Compound  Functional  Remark  Result
AgAl/Al<sub>2</sub>O<sub>3</sub> interface  r²SCAN  a learned potential made the glass; this method failed a lab check: effective work function on HfO₂  metal gate effective work function 3.739 eV
W(110) on top of AlF<sub>3</sub>(11−20) (rhombohedral trifluoride structure)  r2SCAN+rVV10  -  separation between the metal and substrate slabs 2.04 Å
4H-SiC channel with an Al<sub>0.8</sub>Ca<sub>0.2</sub>O<sub>1.4</sub> dielectric  r2SCAN with hybrid band edges  a learned potential made the glass; this method failed a lab check: barrier for electrons  electron barrier height 1.349 eV
Pnnm CaBr2(100) on P21/c Ba3As14(011)  r2SCAN+rVV10  -  work of separation (WoS) 0.31 J/m2; shortest interatomic distance across the interface 3.13 Å; potential step due to the interface dipole 0.99 eV
crystalline HfTiC<sub>2</sub>/ZrO<sub>2</sub> interface  r²SCAN  a learned potential made the glass  workfunction of the detached gate metal 4.064 eV; rigid work of separation 2.332 J/m2
MgGeP<sub>2</sub>(100) on Si<sub>3</sub>Ge(110) [diamond structure (100)], fit 3  r2SCAN+rVV10  -  shortest interatomic distance across the interface 2.31 Å
largely disordered Y<sub>3</sub>Ir/Al<sub>2</sub>O<sub>3</sub> interface  r²SCAN  a learned potential made the glass  workfunction of the detached gate metal 2.926 eV; rigid work of separation 3.588 J/m2
crystalline Be/HfO<sub>2</sub> interface, with 4.5 O/nm² at the interface  r²SCAN  a learned potential made the glass  workfunction of the detached gate metal 4.088 eV; rigid work of separation 2.972 J/m2
Ti<sub>3</sub>AlN(110) on PtCoO<sub>2</sub>(01-12)  r2SCAN+rVV10  -  work of separation (WoS) 4.52 J/m2; shortest interatomic distance across the interface 2.04 Å; contact potential V<sub>c</sub> -1.48 eV
W(110) on top of Mg-terminated KMgF<sub>3</sub>(001) (cubic perovskite structure)  r2SCAN+rVV10  this method failed a lab check: a work of adhesion's change between two substrates  interfacial cleavage energy 0.57 J/m2; metal–substrate work of adhesion W<sub>a</sub> (not exceeding 2σ_metal) 0.57 J/m2; wetting angle 149 deg
PbS(110)/CaPtO<sub>3</sub>(110) heterojunction  r2SCAN+rVV10 with HSE06 band edges  -  valence band discontinuity ΔE<sub>v</sub> (positive if higher in the film) 0.61 eV
P6422 TaSi2(0001) on P63/mmc MoTe2(0001)  r2SCAN+rVV10  -  shortest interatomic distance across the interface 2.81 Å; potential step due to the interface dipole -0.05 eV
C2/c Cu6Sn5(100) on Fm-3m Li2Se(110)  r2SCAN+rVV10  -  shortest interatomic distance across the interface 2.43 Å; potential step due to the interface dipole 0.77 eV
Fm-3m CaF2(111) on monolayer GaSe  r2SCAN+rVV10  this method missed its lab check  film's out-of-plane static permittivity 6.91
single-layer MoSSe (Se side down)/Cu(100)  r2SCAN+rVV10 with HSE06 band edges  this method failed a lab check: a barrier's change between two contacts, against spectra  n-SBH 0.78 eV; p-SBH 1.168 eV
B<sub>6</sub>O(01-12)/Ba<sub>3</sub>SiO<sub>5</sub>(110) heterojunction  r2SCAN+rVV10 with HSE06 band edges  -  valence band discontinuity ΔE<sub>v</sub> (positive if higher in the film) 1.47 eV; conduction band discontinuity ΔE<sub>c</sub> (positive if higher in the film) -0.67 eV
PbZr0.5Ti0.5O3/Ba0.5Pb0.5Hf0.25Sn0.75O3 on PbZr0.5Ti0.5O3(001)  a dielectric-dependent hybrid + spin-orbit coupling  this method failed a lab check: barrier for electrons  conduction band discontinuity ΔE<sub>c</sub> (positive if higher in the second layer) 0.471 eV
Pd(111) on top of Sn-terminated SrSnO<sub>3</sub>(010) (orthorhombic perovskite structure)  r2SCAN+rVV10  -  separation between the metal and substrate slabs 2.04 Å
Pt(001) on top of HfO<sub>2</sub>(101) (tetragonal zirconia structure)  r2SCAN+rVV10  this method failed a lab check: a work of adhesion's change between two substrates  interfacial cleavage energy 1.40 J/m2; metal–substrate work of adhesion W<sub>a</sub> (not exceeding 2σ_metal) 1.40 J/m2; wetting angle 116 deg
R-3m Pt3Te4(0001) on Pnma SrCO3(001)  r2SCAN+rVV10  -  shortest interatomic distance across the interface 3.22 Å; potential step due to the interface dipole 0.45 eV
I4/mmm Pt2Si(112) on P-4m2 AlInP2(112) [zincblende (110)]  r2SCAN+rVV10  -  shortest interatomic distance across the interface 2.34 Å; potential step due to the interface dipole 0.69 eV
Fm-3m ZrB12(111) on R-3m Sr3P2O8(0001)  r2SCAN+rVV10  -  shortest interatomic distance across the interface 1.61 Å; potential step due to the interface dipole 4.64 eV
LaZn<sub>5</sub>(11-21) on LaP(100)  r2SCAN+rVV10  this method failed a lab check: work of separation  work of separation (WoS) 1.30 J/m2
Ba<sub>2</sub>Nb<sub>5</sub>O<sub>9</sub>(001) on LiCl(100)  r2SCAN+rVV10  this method failed a lab check: work of separation  work of separation (WoS) 0.57 J/m2